| compound | system | theory | remark | stable charge q between the valence and conduction band edges of a-InGaZnO4 [e] |
|---|---|---|---|---|
| V_O+2F near the interface of a-SiO2 on a-InGaZnO4 (model 2) | 1.3 Å into the amorphous InGaZnO4 from interface 2 | DFT (r2SCAN) | one site in one model; shallow levels aren't counted | 0.00 |